Q: What does rev-vdW-DF2 give for the band of the bend of OH bonded to Hf and Si (one mode per cell) at the reacting site before the step O-Hf(NEtMe)(OH)2* + H2O → O-Hf(OH)3* + HNEtMe (earlier: Hf(NEtMe)4 binds at O-H and loses NEtMe as HNEtMe, then H2O replaces the grafted group's NEtMe with OH, releasing HNEtMe (twice)) on α-cristobalite SiO₂(101) surface with 4.9 single silanol groups per nm² (cell area 1.6 nm²) (remark: such values missed their lab check in r2SCAN+rVV10)?
A: The harmonic frequency is 954 cm^-1.